Computed values

RPBE ΔSCF on r2SCAN+rVV10 geometries predicts that a surface Ti atom (bonded to H and 8 Si; level with the adsorbate-free surface's top heavy atom) beside intact adsorbed SiHMe3 on bare C54-TiSi2(001) (coverage 0.64 per nm²) (remark: its lab check passed, but had no case like this; the thin slab distorts; the surface is metastable, as it has a lower form; at best metastable, as a reacted form is lower) has a core-level Ti 2p3/2 binding-energy shift (relative to the substrate's own line) of 0.40 eV.
RPBE ΔSCF on r2SCAN+rVV10 geometries predicts that a surface Ti atom (bonded to 5 N, and to O of the adsorbate; 0.1 Å below the adsorbate-free surface's top heavy atom; one of 3 alike) beside intact adsorbed tricarbonyl(1,3-cyclohexadiene)ruthenium on bare TiN(100) (coverage 0.86 per nm²) (remark: its lab check passed, but had no case like this) has a core-level Ti 2p3/2 binding-energy shift (relative to the substrate's own line) of 0.14 eV.
r2SCAN ΔSCF on r2SCAN+rVV10 geometries predicts that a surface Ti atom (bonded to 5 O, and to Cl of the adsorbate; 1.4 Å below the adsorbate-free surface's top heavy atom; one of 3 alike) beside the adsorbed product of the step HfCl4 → HfCl3* + Cl* on pristine rutile TiO2(110) (coverage 0.87 × 10¹⁴ cm⁻²) (remark: its lab check passed, but had no case like this; the product may have lower forms; less sure, as electrons probably drifted into a level that the hole pulls down; less sure for a transition metal in a compound) has a core-level Ti 2p3/2 binding-energy shift (relative to the substrate's own line) of 0.14 eV and a final-state (screening) part of the Ti 2p3/2 shift (relative to the substrate's own line) of -0.03 eV.